Computed values

- Si-I, interstitial chromium, charge +1, spin 5/2, about Td symmetry, nucleus: Cr with 10 Si at 2.47 to 2.76 Å, part of the defect and with the most spin: DD-PBE0 on HSE06 geometries integrated spin magnetization in the atom's Voronoi volume 3.682 electrons